rev-vdW-DF2 gives TaNF* dissociation into TaF* and N* on the N-terminated ε-TaN(101̄1) surface (remark: the saddle has no imaginary mode on a rigid slab) a length of the breaking Ta-N bond in the transition state of 3.35 angstrom, a net charge on the adsorbate at the saddle point (Bader partitioning) of -0.54 e and an E_ZPE(TS) − E_ZPE(IS) of -0.03 eV.